Simulation summary

Q: What does AM05 give for RhMn₄La₂B₄ (Fmmm)?
A: The net magnetic moment μ is 0.5 μ_B/atom.

Q: What does PBEsol+SOC give for CoMnGe (P6₃/mmc)?
A: The net magnetic moment μ is 1.0 μ_B/atom.
When CoMnGe (P63/mmc) is measured, the saturation moment per atom is 0.92 μB (Ni2In type).

Task: estimate the AM05 result for NiCoFe₂Ge₈ (Immm) (-0.8% biaxial strain in the (010) plane).
Answer: net magnetic moment μ 0.1 μ_B/atom

Q: What does LDA give for Ga₃Co₂Fe (P4/mmm) (+3% biaxial strain in the (001) plane)?
A: The net magnetic moment μ is 0.0 μ_B/atom.